DFT results

[transition-state theory on ωB97M-V//PBE0-D3(BJ)] gas-phase reaction Sc(iBu)3 → ScH(iBu)2 + Me2C=CH2 (remark: not checked against measurements; the saddle lies below the separated products): log10 of the high-pressure rate constant in s⁻¹ (200 °C) = 5.7, log10 of the high-pressure rate constant in s⁻¹ (300 °C) = 7.0, log10 of the high-pressure rate constant in s⁻¹ (400 °C) = 7.9
[LAK on r2SCAN geometries] a-Ga₂O₃, Ga atom (bonded to 5 O; 2.39 Å from the defect) at an O vacancy (charge +2; the missing O was bonded to 3 Ga; nearest metals Ga at 2.1 Å, Ga at 2.4 Å, Ga at 3.0 Å, Ga at 3.2 Å and Ga at 3.5 Å) (remark: such values missed their lab check; a learned potential made the glass; the structure isn't a minimum in HSE06; includes a lasting rearrangement of the glass): quadrupole coupling C_Q of ⁷¹Ga = 20.7 MHz